Computed values

Crystal, Symmetry, Case, Theory, Activation energy for mercury migration by the vacancy mechanism along the most favourable path [eV]
MgHg3Se4, P-43m, "ion: Hg, by: vacancy, directions: 1", "r2SCAN+rVV10 (on a learned potential's structures, which DFT didn't relax again where its forces were small, with any size correction from that potential's own relaxations)", 0.79